HSE06 (partly with r²SCAN force constants) + T-matrix and Boltzmann transport run on 4H-silicon carbide, substitutional Au on the Si site, 4H, Si(h) site, charge state -1, 2 unpaired electrons, free-carrier scattering neglected, directionally averaged (remark: the same calculation in r2SCAN missed its lab check on dopants that give free carriers; the defect's scattering is probably a little low; leaves out scattering by the defect's spin or reorientation; from a small supercell, whose images affect the defect strongly; the force constants are rough) finished: defect concentration giving Δκ_L/κ_L,0 = −10% at 300 K = 8.5e+17 cm⁻³, defect concentration giving Δκ_L/κ_L,0 = −50% at 300 K = 1.7e+19 cm⁻³